First-principles data

According to r²SCAN+rVV10, hexagonal YInO3 (P6_3cm, no. 185) has a calculated lowest direct bandgap of 2.84 eV.
At the DFT (r2SCAN) level, Fe5Co6Ge (Immm, no. 71) shows a ratio of the second-largest to the largest principal plasma energy of 0.96, a solar absorptance α_s (flat surface) of 39 %, a visible light transmittance of a film 200 nm thick of 0.00 %, a plasmonic figure of merit −ε′/ε″ at 555 nm of 0.01, a reflectance at 555 nm of 54 % and a reflectivity difference ΔR between polarisations at λ = 555 nm of 2 points.
At the DFT (r2SCAN) level, Ca4Sb2O9 (P-3c1, no. 165) shows a magnetic moment of 0.00 μB/atom.
According to hybrid DFT (HSE06), Cd2AsBr (I-42d, no. 122) has a calculated lowest direct bandgap of 1.46 eV.
At the hybrid DFT (HSE06) level, Ba4MgSi2N6 (Fddd, no. 70) shows a calculated E_gap of 2.55 eV.
At the r²SCAN+rVV10 level, wurtz-stannite AgCd2GaS4 shows a shear modulus of elasticity of 18 GPa and an E-modulus of 48 GPa.
At the DFT (r2SCAN) level, As6O6S2 (P-1) shows a mass per unit volume of 3.38 g/cm^3, an energy above the convex hull of competing phases of 151 meV per atom and a cohesive energy (E_coh) of 3.67 eV per atom.
At the DFT-PBEsol level, Nb4SiTe4 (Pbam, no. 55) shows a shear modulus of elasticity of 16 GPa and an E-modulus of 40 GPa.
According to HSE06, of the electrons alone, at long wavelengths, Ruddlesden–Popper Sr4Ti3O10 has a birefringence magnitude of 0.024 and an optical refractive index of 2.156.
According to DFT (r2SCAN), Li2SrZn2Si2 (R-3m) has a redness minus yellowness (a* − b*) of 0.8.
At the DFT (r2SCAN) level, Sc2Fe3Si (P6_3/mmc, no. 194) shows a cell volume per atom of 14.5 Å³ per atom.
At the hybrid DFT (HSE06) level, BaDy2O4 (Pnma, no. 62) (remark: 4f levels left out) shows a calculated E_gap of 4.75 eV.
At the r²SCAN+rVV10 level, Cd2Sn2Bi3P (C2, no. 5) shows a shear modulus of elasticity of 16 GPa and an E-modulus of 43 GPa.
At the hybrid DFT (HSE06) level, Rb2HgSnTe4 (I-42m) shows a calculated E_gap of 1.33 eV.
At the DFT (r2SCAN) level, Cd2ZnSe2S (Cmc2_1, no. 36) shows a cell volume per atom of 25.4 Å³ per atom.
According to DFT (r2SCAN), a (112)-oriented surface of Hf2CuSi2 (C2/m, no. 12) has a WF of 4.44 eV.